Calculated properties

| formula | symmetry | case | functional | remark | result |
|---|---|---|---|---|---|
| Cu atom dissolved interstitially in amorphous ZnSnO3 | - | energetically preferred site of each cell, arithmetic mean over cells | DD-PBE0 on r2SCAN geometries | not checked against measurements; a learned potential made the glass | transition level ε(2+/+) measured from the VBM 2.32 eV |
| bixbyite In2O3 | - | beryllium on the indium site (Be(In)), at the In site with 6 O neighbors (average distance 2.19 Å), spin moment 1 μB in the 0 charge state and 0 μB in the -1 charge state | HISS | the same atoms are lower as another defect; this method missed its lab check | acceptor ionization energy (0/-) 1.66 eV; transition level ε(0/-) measured down from the CBM 1.89 eV |
| rhombohedral Sb2Te3 | R-3m | titanium on the antimony site (Ti(Sb)) | r2SCAN+rVV10 with HSE06 band edges | an unsure finite-size correction; spin-orbit coupling matters here, and is left out; less sure for a partly filled d or f shell; this method missed its lab check | transition level ε(+/0) measured from the VBM 0.22 eV; donor ionization energy (+/0) 0.21 eV |
| single N-for-O substitution in amorphous-phase InGaZnO4 | - | site-averaged (n = 3), host O bonded to 3 In and 1 Ga before substitution | DFT-HSE06 | a learned potential made the glass; not checked against measurements, and a related check on crystals missed | transition level ε(+/-) measured from the VBM 1.53 eV |
| α-Al2O3 | - | iron interstitial (Fe(i)) | r2SCAN with HSE06 band edges | a lower state may be missing; less sure for a partly filled d or f shell; an unsure finite-size correction; the carriers may be the host's own; a charge may not be stable; the host's gap may be too narrow | transition level ε(4+/3+) measured from the VBM 0.57 eV; transition level ε(4+/3+) measured down from the CBM 7.54 eV |
| rutile TiO2 | P42/mnm | tungsten interstitial (W(i)) | G₀W₀@r2SCAN + r2SCAN relaxation energies | a lower state may be missing; spin-orbit coupling matters here, and is left out; less sure for a partly filled d or f shell; the host's gap is unsure; not converged with the cell's size; not checked against measurements | transition level ε(+/0) measured from the VBM 2.77 eV |
| aluminum nitride (AlN) | - | aluminum vacancy complexed with yttrium on the aluminum site (V(Al)–Y(Al)), net magnetization 2 μB (q = +1), 3 μB (q = 0), metastable geometry for q = +1 | DD-r2SCAN | the same atoms are lower as another defect; may be a broken-symmetry spin state; the spin is unsure | transition level ε(+/0) measured from the VBM 1.42 eV; donor ionization energy (+/0) 5.23 eV |
| 4H-SiC | P63mc | Gd on C's site, on the 2a site with 4 Si neighbours at a mean 1.89 Å | G₀W₀@r2SCAN + r2SCAN relaxation energies | an unsure finite-size correction; the host's gap may be too narrow; not converged with the cell's size; not checked against measurements; 4f levels left out | transition level ε(4+/3+) measured from the VBM 0.63 eV; transition level ε(3+/2+) measured from the VBM 1.31 eV |
| monoclinic indium aluminum nitride (InAl7N8) | Cm | silver on the aluminum site (Ag(Al)), ordered compound, not a random alloy, Wyckoff site 2a, 4 × N at d_avg = 1.91 Å | r2SCAN with HSE06 band edges + a polaron self-interaction correction | less sure for a partly filled d or f shell; the host's gap may be too narrow | transition level ε(-/2-) measured from the VBM 2.64 eV; transition level ε(-/2-) measured down from the CBM 1.89 eV |
| baddeleyite (ZrO2) | - | titanium on the zirconium site (Ti(Zr)) | DFT-HSE06 | less sure for a partly filled d or f shell; the host's gap may be too narrow; this method missed its lab check | acceptor ionization energy (0/-) 3.75 eV; transition level ε(0/-) measured down from the CBM 1.51 eV |
| ferroelectric NbLiO3 | - | hydrogen on the oxygen site (H(O)) | DD-RSH-CAM | this method missed its lab check | transition level ε(3+/+) measured from the VBM 4.03 eV; transition level ε(3+/+) measured down from the CBM 2.27 eV; transition level ε(+/0) measured from the VBM 4.99 eV; donor ionization energy (+/0) 1.31 eV |
| N on O's site in amorphous In-Ga-Zn oxide (In:Ga:Zn = 1:1:2) | - | at an O site originally bonded to Zn at 1.97 Å, Zn at 2.07 Å, In at 2.13 Å, In at 2.29 Å | DFT-r2SCAN | a learned potential made the glass; not checked against measurements, and a related check on crystals missed; one site in one model | transition level ε(+/-) measured from the VBM 0.39 eV |